Computed values

Calculations on the (100) surface of LaY2In in I-4m2 (7.1 Å film) with r2SCAN yield a density of states within about 0.2 eV of the Fermi level of 1.528 states/eV per atom.

Calculations on a (100)-oriented Zn₂MgSe₃ surface in I4̄m2 (slab thickness = 8.1 Å) with PBEsol+D3 (remark: doubtful: it includes the strain energy of another functional's geometry) yield a surface energy of 0.7 J/m2.

Calculations on a (112̄0)-oriented PtMg₄Si₂ surface in R3̄m (slab thickness = 11.0 Å) with HISS yield a density of states within about 0.2 eV of the Fermi level of 0.360 states/eV per atom.

With r2SCAN, we obtain for a (100)-oriented film of AlGaCa₆ (~13 Å thick ({110} of the parent tetragonal lattice), outermost Al replaced by Zn) a work function of 2.9 eV.

With r2SCAN, we obtain for a Mg atom occupying an Ag lattice site (Mg(Ag)) (site 5 of 5) in CuAg₄ in P4/mmm (6.25% Mg doping) a lattice constant a of 2.877 Å, a lattice constant c of 19.50 Å, a mean distance from the doped site to its 12 nearest neighbours of 2.833 Å and a change in volume per atom of 0.074 %.

Calculations on MnAg₂SbSe₄ in Pmn2₁ with r2SCAN yield a density of states within about 0.4 eV of the Fermi level of 0.228 states/eV per atom, a spin polarisation near the Fermi level of 19.74 %, a shear modulus (Hill average) of 7.89 GPa, a Young's modulus (Hill average) of 22.38 GPa, a largest spin moment on one atom of 4.256 μB and a Poisson's ratio (Hill average) of 0.417.

Calculations on Ta16Cu2Au2Al3Ga in I422 with r2SCAN yield a density of 14.49 g/cm³, a mean distance to the nearest neighbour of 2.612 Å, a lattice constant a of 8.985 Å, a lattice constant c of 10.13 Å, a mean distance from Ga to its 10 nearest neighbours of 2.663 Å and a mean distance from Al to its 10 nearest neighbours of 2.687 Å.

With HSE06, we obtain for a (112̄0)-oriented BiInTe₂ surface in R3m (slab thickness = 11.0 Å) a calculated band gap of 1.0 eV.

With LDA, we obtain for Ge₇S₂Se₂Te₃ in Cm a calculated widest gap near the Fermi level of 0.364 eV and a calculated gap between filled and empty levels of 0.364 eV.

With PET-OMat-S (machine-learned potential), we obtain for a neutral Al-on-Cr antisite defect (Al(Cr)) in Al₄Cr₂Zr in I4/mmm (relative to the pure elements, supercell of 28 atoms) a formation energy of 0.1 eV.

Calculations on Co₅Ta₄ in I4/mmm with EAM (force field) yield a shear modulus (Hill average) of 68.61 GPa, a Young's modulus (Hill average) of 185.4 GPa, an elastic constant C11 of 315.1 GPa, an elastic constant C12 of 104.5 GPa, an elastic constant C13 of 194.2 GPa and an elastic constant C33 of 256.9 GPa.

Calculations on Ru substituting for Co (9-fold site) in HfCoAl in P31m (1 in 9) with MACE-MPA-0 (machine-learned potential) yield a substitution energy of -0.1 eV.

Calculations on a Sn atom occupying a Fe lattice site (Sn(Fe)) in GaCo₂Fe in Fm3̄m (site fraction 1/8) with r2SCAN yield a substitution energy of 1.7 eV.

Calculations on PtY₂Te in R3m with PBEsol yield a bulk modulus of 74 GPa.

Calculations on ZnCaSr₃Ba in I4/mmm with PBEsol yield a longitudinal speed of sound in a polycrystal of 2.982 km/s, a transverse speed of sound in a polycrystal of 1.748 km/s and an elastic Debye temperature of 165.1 K.

With r2SCAN, we obtain for ScHfPt4Si2 in Amm2 a formation energy of -1.2 eV/atom.

With rVV10, we obtain for a Sb atom occupying a S lattice site (Sb(S)) (site 1 of 7) in Sn₂Ta₂S₇Se in P3m1 (site fraction 1/28) a density of states within about 0.4 eV of the Fermi level of 0.382 states/eV per atom.

With HSE06, we obtain for a (100)-oriented Co₂SrPAs surface in I4mm (slab thickness = 5.7 Å) (remark: doubtful: it includes the strain energy of another functional's geometry) a surface energy of 1.1 J/m2.

With PBEsol, we obtain for a (101)-oriented film of Mn₂WTa₃ (around 12 Å thick, {310} surface in the parent cubic setting, substitutional Cr on the outermost Mn sites) a density of states within about 0.2 eV of the Fermi level of 0.831 states/eV per atom, a spin polarisation near the Fermi level of 1.52 % and a largest spin moment on one atom of 2.327 μB.

With HSE06, we obtain for P substituting for As (site 4 of 4) in In5Al2N3As4 in R3m (8.33% P) a density of states within about 0.4 eV of the Fermi level of 0.057 states/eV per atom.

With r2SCAN, we obtain for HfSc₃N₄ in Cmmm a density of states within about 0.4 eV of the Fermi level of 0.156 states/eV per atom.

With HSE06, we obtain for the (100) surface of Rh3BSn in I4/mcm (8.6 Å film) (remark: doubtful: it includes the strain energy of another functional's geometry) a surface energy of 1.7 J/m2.

Calculations on a neutral missing Cd atom (V(Cd)) (site 5 of 6) in Cd₆SSeTe₄ in Cm (relative to the pure elements, supercell of 24 atoms) with SCAN+rVV10 (remark: doubtful: it includes the strain energy of another functional's geometry) yield a formation energy of 3.1 eV.

Calculations on a neutral missing Ir atom (V(Ir)) in Al₃IrTa₂ in P6₃/mmc (36-atom supercell) with rev-vdW-DF2 yield a density of states within about 0.4 eV of the Fermi level of 0.562 states/eV per atom.